Calculated properties

wurtzite AlN, $\mathrm{Li_{Al}}$-$\mathrm{Ti_{Al}}$ associate, charge -1, atom: Li with 4 N at 1.99 to 2.12 Å, part of the defect by r2SCAN ΔSCF (remark: such values missed their lab check, which had only other elements) -> ΔE$_B$(Li 1s) relative to Li_Al (q = -2) 0.64 eV, Li 1s BE shift due to initial-state effects, relative to the Li-on-Al defect at q = -2 0.66 eV, core-hole screening contribution to the Li 1s binding-energy shift with respect to substitutional Li_Al with charge -2 -0.02 eV